{"formula": "Al-doped Σ7 (321)[-111] symmetric tilt grain boundary in fcc Ir", "case": "one solute atom per 0.83 nm²", "xc": "DFT (r2SCAN)", "remark": "not checked against measurements", "FS segregation energy with the solute staying at the site exposed by cleavage, substitutional site in bulk Ir as zero (negative = bound) [eV]": -0.50}